DFT results

Task: estimate the r2SCAN+rVV10 on rescaled PBEsol geometries result for WSi2(320) surface (C11b-type, unreconstructed (110)-vicinal surface) (remark: not checked against measurements).
Answer: E_vac − E_F 4.5 eV